With B3LYP-D4/C-PCM with no outer waters, we obtain for the monocation [Au(H$_{2}$O)$_{2}$]⁺ in water solution (geometry: linear, multiplicity: 1) an O–H distance for the bond involving the most positive hydrogen atom of 0.975 angstrom, a ZPE of 132.3 kJ/mol, a harmonic frequency of the symmetric gold–ligand stretching mode of 413 cm⁻¹ and a coordination number of Au of 2.

With r2SCAN+rVV10//rev-vdW-DF2, we obtain for Rh(hfac) adsorbed on Rh(111) (hfac: hexafluoroacetylacetonate) (remark: the same calculation in rev-vdW-DF2 missed its lab check; the slab's lower magnetic state isn't used) an E$_{form}$ (ref. Rh(s), H$_{2}$O(g), CH$_{4}$(g), HF(g), H$_{2}$(g)) of 10.10 eV.

Calculations on gaseous Si(nPr)Cl2⁻ (singlet, anion of: dichloro(propyl)silicon) with ωB97X-D3(BJ) yield a zero point energy (ZPE) of 2.633 eV.

Calculations on the electron-impact fragmentation of Ru(C$_{2}$H$_{4}$)(CO)$_{3}$ gas into the anion Ru(CO)$_{3}$⁻ and the cation C$_{2}$H$_{4}$⁺ with B2GP-PLYP-D3(BJ)//ωB97X-D3(BJ) (remark: not checked against measurements) yield a thermochemical threshold E$_{th}$(0 K) of 9.89 eV.

Calculations on Si–H bond cleavage by H2O in the Si(GeH$_{3}$)$_{2}$(OH)–H cluster model of SiGe in aqueous solution (associative reaction in pure water with 3 more waters included explicitly) with B3LYP-D4/C-PCM (remark: this method missed its lab check) yield a free energy rise between the two structures that determine the ωB97M-V barrier (25 °C) of 111.6 kJ/mol.

Calculations on an H atom (of a hydroxyl; nearest O at 0.970 and 2.39 Å; its O has Ga at 1.91 Å (which has 5 O), Zn at 1.97 Å (3 O)) at interstitial H (charge -1; as a hydroxyl; nearest metals Ga at 2.4 Å, Zn at 2.4 Å, Zn at 2.7 Å, Zn at 3.1 Å and Zn at 3.2 Å) in amorphous Ga-Zn-O with Ga:Zn = 1:1 with HSE06 on r2SCAN geometries (remark: such values missed their lab check, which had only other elements; a learned potential made the glass; metals trap two of the electrons, and in HSE06 such forms are almost never as stable as charge +1; includes a lasting rearrangement of the glass) yield a C_Q(²H) of 0.287 MHz and a quadrupolar asymmetry parameter η$_{Q}$ of 0.08.

Calculations on the reaction [C4H9S]* + Hf(MeCp)2Me(OMe) → Me* + [C4H9S]Hf(MeCp)2(OMe)* (Hf(MeCp)2Me(OMe) = methoxo(methyl)bis(methylcyclopentadienyl)hafnium) at a full inhibitor layer of butanethiol (bound by BuSH → C4H9S* + ½ H2; 6.1 per nm²) on bare Cu(111) (1.48 nm² cell, gas at 10 Pa) with transition-state theory on optB88-vdW//r2SCAN+rVV10 (remark: not checked against measurements; a higher saddle may lie on the way; a product has no bond to the surface, and might desorb; a surface atom is drawn up, over an unknown barrier; an inhibitor lifts off the surface, over an unknown barrier; from a constrained structure, not a true saddle; includes a rearrangement of the surface; the product can fall back, so it assumes a further step that takes 1 s; the top may be a constrained point on the way into the layer; with estimated vibrations) yield a log10 of the site-normalised net rate (s⁻¹) at 150 °C, parallel reactions not considered of -21.8, a log10 of the site-normalised net rate (s⁻¹) at 250 °C, parallel reactions not considered of -20.6 and a log10 of the site-normalised net rate (s⁻¹) at 350 °C, parallel reactions not considered of -19.7.

With DFT-r2SCAN, we obtain for an In atom (bonded to 6 O; 3.19 Å from the defect) at interstitial H (charge +1; as a hydroxyl; nearest metals In at 2.4 Å, In at 2.6 Å, Ga at 2.9 Å, In at 3.0 Å and Ga at 3.1 Å) in amorphous InGaZnO4 (remark: such values missed their lab check, which had only other elements; a learned potential made the glass) a C_Q(¹¹⁵In) of -155 MHz and a quadrupolar asymmetry parameter η$_{Q}$ of 0.77.

With DFT (LDA), we obtain for a periodic stack of TiO$_{2}$ and GeO$_{2}$ (110) layers sharing one rutile lattice (alternating 1 and 3 cation planes, zero stress) (remark: not checked against measurements) an excess energy over the rutile end members, 0.25 TiO$_{2}$ + 0.75 GeO$_{2}$ of 19.7 meV per formula unit.

Calculations on gaseous BMe2(OEt) (name: ethoxydimethylborane) with ωB97M-V without VV10//ωB97X-D3(BJ) yield a permanent electric dipole moment of 1.36 D.

With RPBE//rev-vdW-DF2, we obtain for the reaction CH3C(C)(CH2)NH2* → CH3C(CH2)NH2* + C* on Mo/N-terminated β-Mo2N(001) (remark: not checked against measurements) a reaction energy E$_{rxn}$, non-interacting separate adsorbates of -0.24 eV.

Calculations on the gas-phase reaction ZnCl(OiPr) → ZnCl(OH) + propene with ωB97M(2)//PBE0-D3(BJ) (remark: not checked against measurements) yield a H$_{TS}$ − H$_{reactants}$ at 298 K, single step of 248.5 kJ/mol.

Calculations on polar orthorhombic Hf$_{0.5}$Zr$_{0.5}$O$_{2}$ (space group Pca2_1) with 6.25% of the cations replaced by La and 3.12% of the anions replaced by F (σ = 0, single SQS configuration, Hf$_{15}$Zr$_{15}$La$_{2}$O$_{62}$F$_{2}$) with r2SCAN+rVV10 yield an effective CN of O of 3.3, a mean bond length around O of 2.145 angstrom, an effective CN of F of 2.8 and a mean bond length around F of 2.207 angstrom.

With DFT (LDA), we obtain for tetragonal (P42/nmc) HfO2 (clamped to the polar phase's (011) plane at +2% biaxial strain, in its own lowest orientation) (remark: the same calculation in r2SCAN+rVV10 missed its lab check; the tetragonal cell is distorted, and is tetragonal only on average) a relative energy with respect to the ferroelectric Pca2_1 film of 72.5 meV per formula unit.

Calculations on loss of a C atom from CCCCC* to the Ni/Si-terminated NiSi(111) surface, leaving CCCC* + C* with rev-vdW-DF2 (remark: not checked against measurements; the surface itself rearranges) yield a reaction energy E$_{rxn}$, non-interacting separate adsorbates of -0.16 eV.

Calculations on SiF$_{3}$I surface species on a Mo$_{3}$Si(110) slab with silicon termination with detailed balance with unit sticking on optB88-vdW//rev-vdW-DF2 (remark: the same calculation in rev-vdW-DF2 missed its lab check on binding energies) yield a base-10 logarithm of the desorption rate constant in s⁻¹ at 200 °C of 10.9, a base-10 logarithm of the desorption rate constant in s⁻¹ at 300 °C of 11.7 and a base-10 logarithm of the desorption rate constant in s⁻¹ at 400 °C of 12.2.